Computed values

Within r2SCAN meta-GGA, N on O's site in bixbyite In2O3 (Ia-3) (remark: this charge state isn't settled) is found to have a N–O nearest-neighbour bond length for charge +5 of 1.27 Å and a displacement of N from the lattice site in charge state +5 of 2.03 Å.

Interstitial N in tetragonal PbTiO3 (P4mm) was studied in DD-RSH-CAM (remark: this charge state isn't settled), where its N–O nearest-neighbour bond length for charge +5 equals 1.21 Å.